Calculated properties

Task: estimate the r²SCAN result for a (0001) film of cobalt (about 8 Å thick, with Cu for the outermost Co).
Answer: electronic density of states near the Fermi level (within about 0.2 eV) 0.484 states/eV per atom, spin polarisation near the Fermi level -39.12 % and maximum spin magnetic moment on a single atom 1.825 Bohr magnetons

Task: estimate the GGA-PBEsol result for Al$_4$GeO$_8$(001) surface (C2/m) (15.1 Å film).
Answer: IP 6.69 eV

Q: What does GGA-PBEsol give for lead incorporated on the tin sublattice (site 1 of 2) in Ni$_2$CuSn intermetallic (Amm2) (1 in 8) (remark: doubtful: it includes the strain energy of another functional's geometry)?
A: The ΔE$_{sub}$ is 1.25 eV.

Task: estimate the HSE06@PBE result for Cd$_3$SSe$_2$(010) surface (Cmc2$_1$) (7.4 Å film).
Answer: conduction band minimum below the vacuum level 4.14 eV